Simulation summary

Ba2Pb2Hf3ZrO12 in P-4m2 by DFT-r2SCAN (remark: doubtful: the cell and its end members may not have kept one structure) => energy of mixing from BaPbHf2O6 and BaPbZr2O6 in the Fm-3m structure 0.021 meV/atom
Ba2Pb2HfZr3O12 in P-4m2 by MS1 (remark: doubtful: it includes the strain energy of another functional's geometry) => energy of mixing from BaPbHf2O6 and BaPbZr2O6 in the Fm-3m structure 0.051 meV/atom